First-principles data

Cd6Se4TeS in C222 / r²SCAN / mean separation ⟨d⟩ between sulfur and its 4 closest neighbors: 2.568 Å
Ba4Nb2O9 in #176 / N12 / ΔEf: -2.87 eV atom⁻¹
Ge2MgO6Sn in #146 / HSE06 / calculated band gap: 4.04 eV
Au2GaSb in #122, (110) face, 11.2 Å film / HISS / calculated band gap: 0.00 eV